{"compound": "Zn-doped rutile TiO₂ (1 Zn on Ti sites and 1 on interstitial sites per 8 f.u.)", "system": "lowest in energy of the arrangements tried, relaxed to σ_ij = 0, P1 space group, indexed on the ideal rutile cell with a ≤ b", "method": "r²SCAN+rVV10", "remark": "not checked against measurements; functionals give different forms of the rutile cell; functionals disagree on whether it's polar; the cell is polar, so this may be a frozen ferroelectric's response; undoped rutile TiO2 comes out much too soft; includes local shifts around the defects", "ionic contribution to the polarization based on formal charges [μC/cm2]": 6.4}
{"compound": "near-interface O vacancy at SiO₂ on fully relaxed Si₀.₂₅Ge₀.₇₅(001)", "system": "0.1 Å into the Si0.25Ge0.75 from interface 1, total charge 0, reaction: Si-Si + H2 → Si-H + H-Si", "method": "HSE06 + transition-state theory with a kT/h prefactor", "remark": "one path at one site in one model; may include a change elsewhere in the stack; the reactants have a lower arrangement; not checked against measurements", "log₁₀ of the forward reaction rate (s⁻¹) including zero-point energy at 125 °C": -14.8, "log₁₀ of the forward reaction rate (s⁻¹) including zero-point energy at 400 °C": -3.2}
{"compound": "InMe3 adsorbed on bare amorphous HfO2", "system": "coverage 0.84 per nm², intact", "method": "r²SCAN+rVV10", "remark": "one small patch, and a learned potential made the glass; at best metastable, as a reacted form is lower in r2SCAN+rVV10", "min. d(C–Hf), adsorbate C to surface Hf [angstrom]": 2.44, "min. d(H–Hf), adsorbate H to surface Hf [angstrom]": 2.25, "min. d(In–O), adsorbate In to surface O [angstrom]": 2.16, "largest change in d(In–C) from the free to the adsorbed molecule [angstrom]": 0.187, "largest change in d(C–H) from the free to the adsorbed molecule [angstrom]": 0.014}
{"compound": "self-trapped holes (a peroxide at charge +2) in amorphous InGaZnO4 (cooled at 3 K/ps)", "system": "on atoms within a few Å of an O site at the top of the valence band, originally bonded to Ga at 1.86 Å, Zn at 2.01 Å, Ga at 2.08 Å, Zn at 2.16 Å", "method": "HSE06 hybrid DFT", "remark": "a learned potential made the glass; not checked against measurements, and a related check on crystals missed; a single hole may be bound too weakly; one site in one model; includes a lasting rearrangement of the glass", "effective correlation energy U [eV]": -0.70}
{"compound": "clean (2×2)-reconstructed GaN(000-1) with gallium adatoms", "system": "neutral Y atom on Ga's site, lateral cell area of 1.05 nm²", "method": "r²SCAN+rVV10", "Bader charge of the Y atom (in an adatom's place) [e]": 1.97, "Y Bader charge, second atomic layer [e]": 2.10, "atoms-in-molecules charge of Y, fourth atomic layer [e]": 2.00, "Bader charge of the Y atom in the sixth atomic layer [e]": 2.00}
{"compound": "bare Ir(111)", "system": "ordered monolayer of the thiol C11H24OS (R-SH → RS* + ½ H2, R = 11-hydroxyundecyl), 3.93 molecules per nm², 1 per cell", "method": "optB88-vdW on rev-vdW-DF2 geometries", "remark": "not checked against measurements; noisy by about 0.05 eV", "surface work function prior to functionalisation [eV]": 5.77}
{"compound": "hydroxylated cubic bixbyite Y₂O₃(111) (3.1 bridging OH/nm²)", "system": "surface Y atom (bonded to 5 O, and to Cl of the adsorbate; 1.5 Å below the adsorbate-free surface's top heavy atom; one of 3 alike) beside reacted SiMe3Cl (split into C3H9Si (on O) and Cl (on Y)), areal coverage of 0.52 per square nanometer", "method": "r²SCAN ΔSCF on r²SCAN+rVV10 geometries", "remark": "its lab check passed, but had no case like this; its calibration, in a metal, may not carry over; other products may be lower; less sure for a transition metal in a compound", "BE(Y 3d5/2) relative to E_vac of the surface prior to adsorption (single-line experimental calibration) [eV]": 160.41}
{"compound": "monoclinic ZrO₂", "space_group": "P2₁/c", "system": "C-Ge pair (C_{O}–Ge_{Zr}), charge +1, spin 1/2, on the O site with 4 Zr at a mean 2.21 Å, about C1 symmetry, nucleus: Zr with 7 O at 2.01 to 2.43 Å, 3.39 Å from the atom with the most spin", "method": "DD-PBE0 on HSE06 geometries", "remark": "this charge is never the stable one", "e²qQ/h (⁹¹Zr) [MHz]": -39.7, "N↑ − N↓ in the atom's Voronoi cell [electrons]": 0.007}
{"compound": "OSG (SiCOH) with a Si-CH₂-Si to Si-O-Si ratio of 1:3 (Si₃₂C₁₆O₄₈H₃₂ cell)", "system": "reaction Si-C + CH3OH → Si-OCH3 + H-C of one molecule with one Si-C bond, one bond chosen for a low TS, 1.86 Å long, coordination 3 O + 1 C at the attacked Si and 2 H + 2 Si at the leaving C, angles to the bond at that C 108°, 111°, 114°", "method": "r²SCAN+rVV10", "remark": "the glass is a bond-switching model", "zero-point contribution to the precursor-state energy (referenced to the gas-phase molecule and pristine glass) [eV]": 0.07, "ZPE correction to the TS energy (relative to the gas-phase molecule and the empty glass) [eV]": -0.08, "zero-point vibrational energy correction to the reaction energy (isolated molecule and bare glass as reactants) [eV]": 0.07}
{"compound": "amorphous SiO₂ surface model (OH coverage = 4.1 nm⁻²)", "system": "band of the bend of OH bonded to Si (the lower in wavenumber of 2 such; 4 modes per cell) at the reacting site before the step O-H* + SiMe3Cl → O-SiMe3* + HCl, A_cell = 1.5 nm²", "method": "r²SCAN+rVV10", "remark": "such values missed their lab check in r2SCAN+rVV10; one small patch, and a learned potential made the glass", "intensity-weighted band center in the harmonic approximation [cm-1]": 872}
{"compound": "bare Cu(111)", "system": "C atom (bonded to 2 H, O and C; one of 4 alike) of intact adsorbed Si(OEt)4, coverage 0.67 per nm²", "method": "PBEsol ΔSCF on r²SCAN+rVV10 geometries", "remark": "not checked against measurements", "core-level C 1s binding-energy shift (relative to C bonded to 2 H, O and C in gaseous Si(OEt)4, after adding the adsorbate-free surface's work function) [eV]": -0.51}
{"compound": "amorphous Al2O3 on β-Ga2O3(-201)", "system": "interstitial H (charge +1; 4.0 Å into the β-Ga2O3 from the interface; nearest its centre are H at 0.0 Å, O at 1.0 Å and O at 2.3 Å) in a stack", "method": "PBEsol on HSE06 geometries", "remark": "atoms' shifts narrowly missed their lab check; one small model of the interface; the glass has partly ordered", "change in initial-state O 1s binding energy caused by the defect at one atom 3.1 Å from its centre [eV]": 0.64, "change in initial-state O 1s binding energy caused by the defect at one atom 3.2 Å from its centre [eV]": 0.32, "change in initial-state Ga 2p binding energy caused by the defect at one atom 3.2 Å from its centre [eV]": 0.35}
{"compound": "restructured amorphous Si₃N₄ surface with F and NH, at a HF coverage of 6.9 nm⁻²", "system": "reaction HF(g) → HF(surface, split or whole), A = 1.16 nm² per surface cell", "method": "RPBE//r²SCAN+rVV10", "remark": "not checked against measurements; a rebuilt layer, which a real surface needn't reach; its edge-sharing tetrahedra may be unusually reactive; one patch of a glass that a learned potential made", "mean energy change of the reaction on going from zero to this coverage [eV]": -1.46, "interval-averaged reaction energy (coverage from 5.2/nm² to the current coverage) [eV]": -1.35}
{"compound": "zinc-blende ZnTe", "system": "substitutional In on the Zn site, +1 charge state, 1 × 10²⁰ defects per cm³, excluding phonon scattering by free carriers", "method": "PBEsol (partly with r²SCAN force constants) + T-matrix and Boltzmann transport", "remark": "the same calculation in r2SCAN missed its lab check on dopants that give free carriers; the defect's scattering is probably a little low; the change in the bonds probably reaches beyond the atoms calculated", "average phonon-defect scattering rate at 0.5 THz [ns⁻¹]": 0.034, "average phonon-defect scattering rate at 1 THz [ns⁻¹]": 1.4, "average phonon-defect scattering rate at 1.5 THz [ns⁻¹]": 26, "average phonon-defect scattering rate at 2 THz [ns⁻¹]": 12}
{"compound": "interstitial N at the coincidence interface of C54 TiSi2(001) with Si-terminated 3C-SiC(111)", "system": "0.59 nm² per solute atom, 3:7 coincidence of surface unit cells, 10.7° in-plane rotation, strain in SiC of 1.6% and 1%, a-axis shortest and c-axis longest", "method": "DFT (PBEsol)", "remark": "the same calculation in r2SCAN missed its lab check; an idealized interface, with no sites tried inside the SiC; may depend strongly on the coverage", "Rice-Wang change in work of separation per solute atom, solute on the TiSi₂ fracture surface (negative if embrittling) [eV]": -0.19}
{"compound": "CdS", "space_group": "F-43m", "system": "tensile loading in the [110] direction, uniaxial stress state", "method": "r2SCAN meta-GGA", "transverse strain along [001] at 15% tensile strain [%]": -15.3, "transverse strain along [001] at 17.5% tensile strain [%]": -18.5, "transverse strain along [001] at 20% tensile strain [%]": -21.8, "transverse strain along [001] at 22.5% tensile strain [%]": -25.5}
{"compound": "Hf-O bond breaking by H₂SO₄(aq) in HfO₂ modeled as a Hf(OH)₃-OHf(OH)₃ cluster", "system": "with 3 extra explicit solvent waters and 1 molar etchant (already assembled), an alternative to the lowest-lying pathway found, new ligand first attaches to the metal center", "method": "r²SCAN-D4/SMD//B3LYP-D4", "remark": "this method missed its lab check; the metal has fewer neighbors than in many solids, so may react far more easily than its film; the metal may hold too few waters; ωB97M-V's barriers on metals are below measured ones; forms with a further bridge, which can be much lower, were left out", "effective activation Gibbs energy at 25 °C (maximum rise above the lowest preceding minimum, reactants included) [kJ/mol]": 54.6}
{"compound": "substitutional Se on the S site in a freestanding puckered SnS monolayer", "method": "rev-vdW-DF2", "remark": "an unsure charge correction; such values missed their lab check", "trap level E_t − E_v (0/2+) [eV]": -0.36, "trap depth E_c − E_t (0/2+) [eV]": 1.87, "ε(+2/0) vs. vacuum [eV]": -5.15}
{"compound": "Al/Cu-terminated θ-CuAl₂(101) slab with adsorbed Al(CH₃)", "system": "lateral cell area: 1.41 nm²", "method": "rev-vdW-DF2", "remark": "not checked against measurements", "adlayer formation energy per adsorbate at 0.7/nm², with bulk Al, gaseous CH₄ and gaseous H₂ as reference states [eV]": 0.21, "adlayer formation energy per adsorbate at 4.3/nm², with bulk Al, gaseous CH₄ and gaseous H₂ as reference states [eV]": 0.13, "adlayer formation energy per adsorbate at 5.7/nm², with bulk Al, gaseous CH₄ and gaseous H₂ as reference states [eV]": 0.11, "adlayer formation energy per adsorbate at 7.1/nm², with bulk Al, gaseous CH₄ and gaseous H₂ as reference states [eV]": 0.11, "adlayer formation energy per adsorbate at 8.5/nm², with bulk Al, gaseous CH₄ and gaseous H₂ as reference states [eV]": 0.19, "adlayer formation energy per adsorbate at 9.9/nm², with bulk Al, gaseous CH₄ and gaseous H₂ as reference states [eV]": 0.32}
{"compound": "gas-phase protolysis Ru(Me-amd)2(CO)2 + HCOOH → Ru(Me-amd)(HCOO)(CO)2 + HMe-amd", "system": "HMe-amd: N,N'-dimethylacetamidine, Me-amd: N,N'-dimethylacetamidinate", "method": "ωB97M-V//ωB97X-D3(BJ)", "remark": "this method missed its lab check on transition metals' reaction enthalpies", "ΔH_rxn at 298 K [kJ/mol]": 1.0, "ΔG_r at 1 bar and 100 °C [kJ/mol]": -4.9, "ΔG_r at 1 bar and 200 °C [kJ/mol]": -8.1, "ΔG_r at 1 bar and 300 °C [kJ/mol]": -11.7, "ΔG_r at 1 bar and 400 °C [kJ/mol]": -15.4}
{"compound": "the reaction WOF4* → WF4* + O* on Si-terminated tetragonal WSi2(112) precovered with 7.2 H per nm²", "system": "1.24 nm² cell", "method": "RPBE//rev-vdW-DF2", "remark": "DFT didn't follow the whole path; it binds differently on the clean surface; the clean surface's value is doubtful", "TS energy shift, covered minus clean surface, gas-referenced [eV]": 0.04}
{"compound": "Ti₂CN", "space_group": "I4₁/amd", "system": "vacancy-mediated migration of Be, ordered alloy, substitutional on the Ti site, paired with a Ti vacancy", "method": "PBEsol on r²SCAN geometries", "remark": "not checked against measurements; activation energies built on it missed their lab check", "barrier to long-range 3D migration [eV]": 3.57, "E_saddle,max (solute hops) − E_min (solute–vacancy pair) [eV]": 3.57}
{"compound": "HfZrO4", "space_group": "Pc", "system": "Sc on Hf's site next to a vacancy of O, polar orthorhombic phase, Hf and Zr in alternate (001) planes, charge 0, spin 1/2, on the O site with 2 Hf and 1 Zr at a mean 2.11 Å, about C1 symmetry, nucleus: O with 2 Hf at 2.02 to 2.20 Å and 1 Zr at 2.15 Å, 4.06 Å from the atom with the most spin", "method": "r²SCAN on HSE06 geometries", "remark": "in a test radical the isotropic part was over 25% off the all-electron value", "Fermi contact hyperfine coupling a_iso of ¹⁷O [MHz]": -8.99, "¹⁷O dipolar hyperfine coupling T (A∥ = a_iso + 2T) [MHz]": -2.32}
{"compound": "first intermediate in the aqueous cleavage of the Si-B bond of SiF3-BH3⁻ (a cluster model of boron-doped silicon) by F⁻", "system": "3 further explicit waters, etchant at 1 mol/L, associative path; at this point: adduct", "method": "ωB97M-V/SMD//B3LYP-D4", "remark": "continuum solvation is poor at so high a charge", "Si-B Wiberg bond order (bond to the leaving group)": 0.95, "IAO-derived charge of the silicon center [e]": 1.70, "intrinsic atomic orbital (IAO) charge of the departing boron [e]": -0.85, "new-bond Si–O Wiberg index": 0.61}
{"compound": "amorphous Ga2O3", "system": "reaction Ga-O + H2S → Ga-SH + H-O of one molecule with one Ga-O bond, at one 1.91 Å bond picked for a low transition state, with the attacked Ga bonded to 5 O, and the leaving O to 3 Ga at angles of 120° and 121° to the bond", "method": "transition-state theory on r²SCAN+rVV10", "remark": "not checked against measurements; a learned potential made the glass; other bonds change too; may be several orders of magnitude too high; the search is unsure in glasses with a metal; rough, as the saddle's unstable mode wasn't resolved; the attacked bond doesn't fully break; no tunnelling or back reaction", "log₁₀ k (k in s⁻¹, from the reactant complex, 25 °C)": 1.9, "reaction rate per bond at 25 °C in equilibrium with a gas reservoir at 1 bar (log10 of the value in s⁻¹)": -6.8}
{"compound": "diamond cubic Si", "space_group": "Fd-3m", "system": "Au-Cr pair (Au_{Si}–Crᵢ), most stable configuration of each charge state", "method": "r2SCAN meta-GGA", "remark": "the spin is unsure", "trap level E_t − E_v (0/1+) [eV]": 0.13, "pressure coefficient of the (+1/0) transition level relative to the valence band maximum [meV/GPa]": -5, "d[E_C − ε(+1/0)]/dP [meV/GPa]": -13}
{"compound": "Hf adatom on Ag(111)", "method": "DFT (PBEsol)", "remark": "the same calculation in r2SCAN+rVV10 missed its lab check on metal adatoms; functionals disagree on its spin", "adatom adsorption energy E_ads (gas-phase atom as zero, negative if bound) [eV]": -3.616}
{"compound": "3C-SiC", "space_group": "F-43m", "system": "interstitial Co, charge -1, no free-carrier scattering, 1e20 defects/cm³", "method": "r²SCAN + T-matrix and Boltzmann transport", "remark": "this method missed its lab check on dopants that give free carriers; the defect's scattering is probably a little low", "average phonon-defect scattering rate at 2 THz [ns⁻¹]": 0.47, "average phonon-defect scattering rate at 3 THz [ns⁻¹]": 3.6, "average phonon-defect scattering rate at 4 THz [ns⁻¹]": 24, "average phonon-defect scattering rate at 6 THz [ns⁻¹]": 330, "average phonon-defect scattering rate at 8 THz [ns⁻¹]": 82, "average phonon-defect scattering rate at 12 THz [ns⁻¹]": 51}
{"compound": "adsorbed Ir monomer on Ge(100)-(2×1) with one H at each end of every surface dimer", "system": "including reactions with the surface", "method": "rev-vdW-DF2", "remark": "the same calculation in r2SCAN+rVV10 missed its lab check; it reacts with the surface, and a lower structure may well be missing", "binding energy relative to the free atom (positive = bound) [eV]": 6.24}
{"compound": "alpha-quartz GeO₂", "space_group": "P3₁21", "system": "F-F pair (F_{O}–F_{O}), charge -1, spin 1/2, about C1 symmetry, nucleus: O with 2 Ge at 1.72 to 1.82 Å, 1.82 Å from the atom with the most spin, the lower in isotropic coupling's size of 2 such", "method": "HSE06 hybrid DFT", "remark": "this charge is never the stable one", "oxygen-17 hyperfine interaction tensor eigenvalue closest to zero [MHz]": -75.6, "principal component of A(¹⁷O) with the second-largest magnitude [MHz]": -75.7, "oxygen-17 hyperfine interaction tensor eigenvalue farthest from zero [MHz]": -102, "A_iso^core(¹⁷O) [MHz]": 5.50}
{"compound": "Ge4Se3S", "space_group": "P-1", "system": "Cl on Se's site, an ordered alloy, on the 2i site with 3 Ge neighbours at a mean 2.56 Å", "method": "HSE06 hybrid DFT", "remark": "this method missed its lab check", "trap depth E_c − E_t (1−/1+) [eV]": 0.17}
{"compound": "rock salt ZnO with S on 4.17% of the anion sites", "system": "stress-free, Zn48O46S2 cell", "method": "r²SCAN+rVV10", "volume per cation site [Å3]": 19.78}